At the hybrid DFT (HSE06) level, N_O–v_In in indium gallium zinc oxide (space group #10) (Ga and Zn ordered in rows, charge 0, spin 1, on the In site with 6 O at a mean 2.19 Å and the O site with 1 Ga and 3 In at a mean 2.15 Å, about C1 symmetry, nucleus: In with 5 O at 2.09 to 2.26 Å and 1 N at 2.45 Å, 2.45 Å from the atom with the most spin) (remark: the isotropic part lacks core polarization) shows a Fermi contact hyperfine parameter a of ¹¹⁵In of 98.9 MHz and a ¹¹⁵In dipolar hyperfine coupling T (A∥ = A_iso + 2T) of 10.6 MHz.